1. amorphous-phase Ga2O3, O atom (bonded to 3 Ga at 1.87 to 1.92 Å) (the higher in coupling of 2 such), defect-free quenched configuration #8: HSE06 on r2SCAN geometries (remark: such values missed their lab check; a learned potential made the glass) quadrupole coupling C_Q of ¹⁷O 6.73 MHz
2. amorphous indium gallium zinc oxide with an atomic ratio of In:Ga:Zn = 4:1:1, O atom (bonded to 2 In and 1 Ga; 2.97 Å from the defect) at an O vacancy (charge 0; the missing O was bonded to 3 In and 1 Zn; nearest metals In at 1.9 Å, In at 2.2 Å, Zn at 2.5 Å, In at 2.6 Å and Ga at 3.2 Å): LAK on r2SCAN geometries (remark: such values missed their lab check; a learned potential made the glass) quadrupole coupling C_Q of ¹⁷O 3.55 MHz
3. amorphous indium-zinc oxide (1:5 In:Zn), O atom (of a hydroxyl; neighbours Zn at 2.01 Å (which has 4 O), Zn at 2.06 Å (4 O), In at 2.17 Å (5 O); H at 0.999 Å; 1.0 Å from the defect) at an O vacancy holding two H (charge +2; as one H on metal and a hydroxyl; the missing O was bonded to 4 Zn; nearest metals Zn at 1.9 Å, Zn at 2.0 Å, Zn at 2.2 Å, Zn at 2.4 Å and Zn at 2.7 Å): HSE06 on r2SCAN geometries (remark: such values missed their lab check; a learned potential made the glass) quadrupole coupling C_Q of ¹⁷O -4.89 MHz, field-gradient asymmetry η 0.46
4. amorphous indium gallium zinc oxide with an atomic ratio of In:Ga:Zn = 3:1:1, O atom (neighbours In at 2.04 Å (which has 5 O), In at 2.08 Å (6 O), In at 2.10 Å (4 O); 2.67 Å from the defect) at an O vacancy holding one H (charge -1; as H on metal; the missing O was bonded to 2 In and 2 Zn; nearest metals Zn at 1.7 Å, In at 1.9 Å, Zn at 2.2 Å, In at 2.4 Å and Zn at 3.3 Å): LAK on r2SCAN geometries (remark: such values missed their lab check; a learned potential made the glass; it may ionize in a larger cell; metals trap two of the electrons, and in HSE06 such forms are almost never as stable as charge +1) quadrupole coupling C_Q of ¹⁷O 4.13 MHz, field-gradient asymmetry η 0.55
5. amorphous In-Ga-Zn oxide (In:Ga:Zn = 1:1:4), O atom (of a hydroxyl; neighbours Zn at 2.05 Å (which has 4 O), Zn at 2.08 Å (4 O), In at 2.48 Å (5 O); H at 0.968 Å; 0.97 Å from the defect) at an O vacancy holding two H (charge +2; as one H on metal and a hydroxyl; the missing O was bonded to 1 In, 1 Ga and 2 Zn; nearest metals Ga at 1.9 Å, Zn at 2.0 Å, In at 2.6 Å, Ga at 3.3 Å and Zn at 3.5 Å): LAK on r2SCAN geometries (remark: such values missed their lab check; a learned potential made the glass; the structure isn't a minimum in HSE06) quadrupole coupling C_Q of ¹⁷O -6.84 MHz, field-gradient asymmetry η 0.57
6. amorphous In-Ga-Zn oxide (In:Ga:Zn = 1:4:1), O atom (bonded to 2 Ga and 1 Zn; 3.07 Å from the defect) at an O vacancy (charge +2; the missing O was bonded to 1 In, 2 Ga and 1 Zn; nearest metals In at 2.4 Å, Ga at 2.5 Å, Zn at 2.7 Å, Ga at 2.8 Å and Zn at 3.2 Å): LAK on r2SCAN geometries (remark: such values missed their lab check; a learned potential made the glass; includes a lasting rearrangement of the glass) quadrupole coupling C_Q of ¹⁷O 4.33 MHz
7. amorphous gallium-zinc oxide (2:1 Ga:Zn), O atom (bonded to 2 Ga and 1 Zn; 3.78 Å from the defect) at interstitial H (charge -1; as H on metal; nearest metals Ga at 1.5 Å, Ga at 3.3 Å, Zn at 3.3 Å, Ga at 3.3 Å and Ga at 3.4 Å): r2SCAN meta-GGA (remark: such values missed their lab check; a learned potential made the glass; usually not the lowest form at this charge; includes a lasting rearrangement of the glass) quadrupole coupling C_Q of ¹⁷O 4.56 MHz, field-gradient asymmetry η 0.70
8. amorphous In-Ga-Zn oxide (In:Ga:Zn = 5:1:3), O atom (bonded to 3 In and 1 Zn; 2.93 Å from the defect) at interstitial H (charge -1; as H on metal; nearest metals Zn at 1.7 Å, In at 1.9 Å, In at 2.7 Å, In at 3.3 Å and Ga at 3.3 Å): r2SCAN meta-GGA (remark: such values missed their lab check; a learned potential made the glass; usually not the lowest form at this charge) quadrupole coupling C_Q of ¹⁷O 2.05 MHz, field-gradient asymmetry η 0.62
9. amorphous Ga-Zn oxide (Ga:Zn = 1:1), O atom (bonded to 2 Ga and 2 Zn; to 2 Ga and 1 Zn without the defect; 2.50 Å from the defect) at an O vacancy with one H 2.2 Å away (charge -1; as H on metal; the missing O was bonded to 1 Ga and 3 Zn; the metals nearest to the vacant site are Ga at 1.5 Å, Zn at 1.7 Å, Zn at 1.8 Å, Zn at 2.0 Å and Ga at 3.3 Å): r2SCAN meta-GGA (remark: such values missed their lab check; a learned potential made the glass; metals trap two of the electrons) quadrupole coupling C_Q of ¹⁷O 4.94 MHz, field-gradient asymmetry η 0.88
10. amorphous In-Ga oxide (In:Ga = 1:2), O atom (bonded to 2 In and 1 Ga; 2.13 Å from the defect) at an O vacancy with one H 4.3 Å away (charge +1; as H on metal; the missing O was bonded to 1 In and 2 Ga; the metals nearest to the vacant site are Ga at 1.9 Å, In at 2.0 Å, Ga at 2.3 Å, In at 2.9 Å and Ga at 3.5 Å): HSE06 on r2SCAN geometries (remark: such values missed their lab check; a learned potential made the glass) quadrupole coupling C_Q of ¹⁷O 4.20 MHz
11. amorphous indium gallium zinc oxide with an atomic ratio of In:Ga:Zn = 2:3:1, O atom (bonded to 1 In, 1 Ga and 1 Zn at 1.84 to 2.19 Å), defect-free quenched configuration #8: HSE06 on r2SCAN geometries (remark: such values missed their lab check; a learned potential made the glass) quadrupole coupling C_Q of ¹⁷O 4.18 MHz
12. amorphous indium gallium zinc oxide with an atomic ratio of In:Ga:Zn = 2:1:3, O atom (neighbours Ga at 1.87 Å (which has 4 O), Ga at 1.92 Å (4 O), Zn at 2.00 Å (4 O); 1.8 Å from the defect) at an O vacancy (charge +2; the missing O was bonded to 1 In, 1 Ga and 2 Zn; nearest metals Zn at 2.2 Å, Ga at 2.3 Å, Zn at 2.4 Å, In at 2.6 Å and Zn at 3.4 Å): r2SCAN meta-GGA (remark: such values missed their lab check; a learned potential made the glass; the sign means little, as η is near 1) quadrupole coupling C_Q of ¹⁷O 2.93 MHz, field-gradient asymmetry η 0.90